Task: estimate the MS2 result for MoN [P63/mmc, hexagonal].
Answer: D(E) averaged from about 0.2 eV below to about 0.2 eV above E_F 0.356 states/eV per atom

Q: What does rev-vdW-DF2 give for W3MoSi8 [Cmmm, orthorhombic]?
A: The D(E) averaged from about 0.4 eV below to about 0.4 eV above E_F is 0.129 states/eV per atom.

Q: What does r²SCAN+rVV10 give for 1T-TiSe2 (ε = +1.5% along [11-20], all other strain components zero)?
A: The D(E) averaged from about 0.2 eV below to about 0.2 eV above E_F is 0.222 states/eV per atom and the average Fermi velocity is 3.073 10⁵ m/s.

Q: What does DFT (PBEsol) give for As4Te3 [R-3m] (+1.6% biaxial strain in the (0001) plane)?
A: The D(E) averaged from about 0.2 eV below to about 0.2 eV above E_F is 0.121 states/eV per atom, the total energy per atom referenced to zero strain is 4.068 meV/atom and the mean in-plane normal stress in the tension-positive convention is 1.616 GPa.

Task: estimate the WC result for Sr2Pd2Al [Fdd2, orthorhombic].
Answer: D(E) averaged from about 0.2 eV below to about 0.2 eV above E_F 0.535 states/eV per atom

Q: What does PET-MAD-S 1.6 (machine-learned potential) give for Au3In2 [R-3m, rhombohedral] (remark: doubtful: it relaxed to a cell whose proportions differ from the given one's by over 8%)?
A: The mean atomic volume is 22 Å3/atom.

Q: What does rev-vdW-DF2 give for MgCu2F12 [P-4m2]?
A: The computed electronic band gap is 0.3 eV.

Task: estimate the HISS result for Hf2Zr4RuSn2 [Amm2, orthorhombic].
Answer: D(E) averaged from about 0.2 eV below to about 0.2 eV above E_F 0.659 states/eV per atom